## gallium(III) nitride, sodium dopant on a gallium site, charge +1, spin 3/2, about C3v symmetry, nucleus: Ga with 4 N at 1.93 to 1.94 Å, 1.94 Å from the atom with the most spin, mean of 6 alike
PBEsol on HSE06 geometries results
remark: the isotropic part lacks core polarization
⁶⁹Ga isotropic hyperfine coupling: -25.4 MHz
Ga-69 dipolar hyperfine constant A_dip (A∥ = A_iso + 2A_dip): 0.69 MHz

## beta-carborundum, zinc dopant on a carbon site, q = +1, S = 3/2, without phonon–carrier scattering, n_def = 1×10²⁰ cm⁻³
HSE06 (partly with r²SCAN force constants) + T-matrix and Boltzmann transport results
remark: the same calculation in r2SCAN missed its lab check on dopants that give free carriers; leaves out scattering by the defect's spin or reorientation; may not be converged in the phonon mesh; from a small supercell, whose images affect the defect strongly
lattice thermal conductivity at room temperature with defect scattering from the mass difference only: 260 W/(m·K)

## gaseous FeOCl, name: chlorooxoiron
ωB97M-V//ωB97X-D3(BJ) results
remark: not checked against measurements; a ground state's spin is unsure; spin-contaminated
VIE: 10.95 eV

## beta-gallia (C2/m, no. 12), arsenic dopant on an oxygen site, charge +2, spin 1/2, on the O site with 3 Ga at a mean 1.91 Å, about C1 symmetry, nucleus: O with 1 As at 1.83 Å and 2 Ga at 1.93 to 2.13 Å, 1.83 Å from the atom with the most spin
DD-PBE0 on HSE06 geometries results
remark: this charge is never the stable one
isotropic part of the ¹⁷O hyperfine tensor: -6.13 MHz
¹⁷O axial hyperfine parameter b with A∥ = a + 2b: -9.85 MHz
¹⁷O CQ: -6.46 MHz
Voronoi spin population of the atom: 0.049 electrons

## surface decomposition of SiH2F2* to SiHF2* + H* on the Si termination of NbSi2(10-12)
rev-vdW-DF2 results
remark: not checked against measurements
reaction energy relative to isolated adsorbed species, without coadsorbate interactions: -0.30 eV

## amorphous mixed oxide of indium, gallium and zinc in the atomic proportions 1:4:1, O atom (bonded to 1 In and 2 Ga; 3.10 Å from the defect) at an O vacancy (charge 0; the missing O was bonded to 3 Ga; nearest metals Ga at 1.5 Å, Ga at 1.7 Å, Ga at 2.3 Å, Ga at 3.1 Å and Zn at 3.1 Å)
r²SCAN results
remark: such values missed their lab check; a learned potential made the glass
¹⁷O quadrupolar coupling constant C_Q: 5.66 MHz
quadrupolar asymmetry parameter ηQ: 0.62

## the gas-phase dissociation C6H5I → C6H4I (SMILES Ic1[c]cccc1) + H, parent molecule: iodobenzene
ωB97M-V//ωB97X-D3(BJ) results
remark: not checked against measurements
energy required to break the bond at T = 0 K: 4.85 eV

## HCl-adsorbed a-InGaZnO4 (1.7 HCl/nm², initially bare surface), lateral cell area of 1.16 nm²
r²SCAN+rVV10 results
remark: a rebuilt layer, which a real surface needn't reach; one patch of a glass that a learned potential made
broken back-bond count per simulation cell: 1

## Ge (Fd-3m) with In on 1.56% of the Ge sites (6.8×10²⁰ cm⁻³), periodic array of neutral dopants, at the undoped r2SCAN lattice, no spin-orbit coupling, conduction band edge taken at L
TASK on r²SCAN geometries results
remark: not checked against measurements
shift of the lowest split CBM level upon doping: 0.031 eV
CB-edge spectral weight in the lowest split level: 73 %
doping-induced energy shift of the second level from the bottom of the split CB edge manifold: 0.252 eV
spectral weight carried by the second-lowest level arising from the conduction-band-edge splitting: 16 %

## the gas-phase dissociative ionization e⁻ + Zr(MeCp)2Me(OMe) → Zr(MeCp)2Me⁺ + OCH3 + 2 e⁻
r²SCAN-D4//ωB97X-D3(BJ) results
remark: not checked against measurements
Eth (thermochemical, 0 K): 9.78 eV

## CuCl2(001) surface, reaction Cu(CO)* + CO(g) → Cu(CO)2* at a top Cu atom (originally bonded to 4 Cl), lateral cell area of 1.67 nm²
RPBE//r²SCAN+rVV10 results
remark: not checked against measurements; a lower magnetic state may exist; an electron also moves, which the equation doesn't show; its electronic state is in doubt
reaction energy of the ligand's uptake: 0.03 eV

## near-interface Si dangling bond with three C back-bonds at SiO2/4H-SiC(11-20), depth 0.8 Å in 4H-SiC, interface 2
TASK results
remark: one site in one model; the same calculation in HSE06 failed its lab check
ε(+1/0) − E_VBM, 4H-SiC: 1.42 eV
ε(0/-1) − E_VBM, 4H-SiC: 2.84 eV

## wurtzite ZnO (P63mc), Sb on Zn's site, charge +3, no free-carrier scattering, 1e20 defects/cm³, averaged over directions
r²SCAN + T-matrix and Boltzmann transport results
remark: this method missed its lab check on dopants that give free carriers; the defect's scattering is probably a little low; the change in the bonds probably reaches beyond the atoms calculated
suppression of the phonon thermal conductivity at room temperature: 52 %
additional thermal resistivity at room temperature: 23 m K/kW

## the gas-phase dissociative ionization e⁻ + IrCp(SMe2) → IrCp⁺ + Me2S + 2 e⁻
ωB97M-V//ωB97X-D3(BJ) results
remark: not checked against measurements; a ground state's spin is unsure
Eth (thermochemical, 0 K): 8.40 eV

## HCO adsorption on Si-terminated MnP-type RhSi(011), axes ordered b < a < c
r²SCAN+rVV10//rev-vdW-DF2 results
remark: the same calculation in rev-vdW-DF2 missed its lab check
formation energy taking CH4(g), H2O(g) and H2(g) as reference states: 1.56 eV

## Ta at the coincidence interface of Ru(0001) with Al-terminated α-Al2O3(0001), 1 solute per 0.76 nm², 3:1 surface unit cell match, twist angle 30°, Al2O3 strain -1.6% and -1.6%
RPBE results
remark: the same calculation in r2SCAN missed its lab check; an idealized interface, with no sites tried inside the Al2O3; the cell's two interfaces act on each other across the thin layer; a lower structure may exist; a lower, rearranged form isn't counted
solute-induced change in the work of separation per solute atom in the Rice-Wang model, solute on the Ru side after fracture (negative = embrittling): 0.02 eV